Calculated properties

GaAlN2 (space group R3m) / PBEsol+SOC / CBM effective mass 0.22 m_e
HgZn2Te3 (space group I-4m2) / vdW-DF-C09 / CBM effective mass 0.04 m_e
InB3N4 (space group P-43m) / DFT-r2SCAN / CBM effective mass 0.82 m_e
BeH2 (space group P3_121) / DFT-r2SCAN / CBM effective mass 0.60 m_e
BeZn2S3 (space group P3m1), (10-10) biaxial strain, ε_∥ = +3%, ε_⊥ = 0 / GLLB-SC / CBM effective mass 0.24 m_e
KMgH3 (space group Pm-3m), -1.5% uniaxial strain along [111] / DFT-PBE / CBM effective mass 0.36 m_e
ceria (CeO2) (space group Fm-3m), +2.25% biaxial strain in the (001) plane / WC+SOC (remark: doubtful) / CBM effective mass 4.38 m_e
cubic perovskite CsCdF3 (space group Pm-3m) / DFT (LDA) / CBM effective mass 0.39 m_e